- ZnInGaO4 (IGZO) (Cmcm, No. 63): r2SCAN elastic shear modulus 61.2 GPa, E 164 GPa, Poisson ratio (ν) 0.34, ρ_calc 6.25 g/cm^3, bulk modulus 165 GPa, universal anisotropy index A^U 1.3 [experimental value: ZnInGaO4 (amorphous): density = 5.9 g/cm³ (film, X-ray reflectivity)]
- Ba2SnSe3F2 (Pnma, No. 62): HSE06 calculated band gap Eg 2.78 eV [experimental value: Ba2SnSe3F2 (orthorhombic): band gap = 2.49 eV]
- Mg3Pd2In2 (R-3m, No. 166): r2SCAN wavelength at the reflectance minimum 650 nm, reflectivity at the dip 57 %
- Sm3NiAlS7 (P63, No. 173): r2SCAN shifted to the HSE06 gap (remark: 4f levels left out) direct absorption edge (α = 1 μm⁻¹) 3.01 eV, calculated absorption threshold measured from the band-gap energy 0.10 eV, direct absorption edge (α = 10 μm⁻¹) 3.11 eV, direct contribution to the absorption coefficient at 589 nm 0.00 per μm, maximum theoretical PV efficiency for a 0.5-micrometer-thick absorber (direct absorption only) 4.2 %